Computed values

PBEsol+DMFT at 600 K with U = 7.5 eV gives O2V [P4_2/m] (u: 7.5, double counting: following, kelvin: 600) a magnetic-ion contribution to the states at the poorer edge of the DMFT gap (0 if there is no gap or a wide band sets it) of 87 %.
r²SCAN+rVV10 predicts that HfMnSc2Se6 [R3] has a magnetic moment of 0.00 μB/atom.
r2SCAN predicts that Ge2Ni3 [P-6m2] (non-spin-polarized) has a mass density of 8.37 g/cm^3, an atomization energy per atom of 4.57 eV atom⁻¹ and a density of states at the Fermi energy of 0.434 per eV per atom.
r²SCAN+U predicts that MnO6SSr [P-1] has a ΔEf of -2.19 eV atom⁻¹.